DFT results

According to r²SCAN, Cl6Mn2Na (C2) has a crystallographic density Dx of 2.93 g/cm³, an atomization energy per atom of 3.25 eV/atom and a DOS(EF) of 0.183 per eV per atom.